First-principles data

Within r2SCAN meta-GGA, Hf3Ir2Si3 (Cmcm, no. 63) is found to have a N(EF) including spin-orbit coupling of 0.49 per eV per atom and a cohesive energy including spin-orbit coupling of 6.64 eV per atom.
BaPdCuSb2 (P4/nmm) was studied in r2SCAN meta-GGA, where its N(EF) including spin-orbit coupling equals 0.37 per eV per atom.
Ru2Ir (Cm) was studied in r2SCAN meta-GGA, where its N(EF) including spin-orbit coupling equals 0.79 per eV per atom and its cohesive energy including spin-orbit coupling equals 6.25 eV per atom.
Within r2SCAN meta-GGA, Fe2Co3Pt3 (Pmmm) is found to have a N(EF) including spin-orbit coupling of 0.50 per eV per atom and a cohesive energy including spin-orbit coupling of 5.02 eV per atom.